Simulation summary

Compound; Space group; System; Method; Remark; Isotropic ⁶⁹Ga hyperfine coupling a [MHz]; Axial ⁶⁹Ga hyperfine coupling b (A∥ = a + 2b) [MHz]
wurtzite GaN; P63mc; Fe on Ga's site next to interstitial H, charge 0, spin 2, about Cs symmetry, nucleus: Ga with 4 N at 1.93 to 1.95 Å, 3.24 Å from the atom with the most spin, mean of 2 alike; PBEsol on HSE06 geometries; the isotropic part lacks core polarization; 17.3; 1.52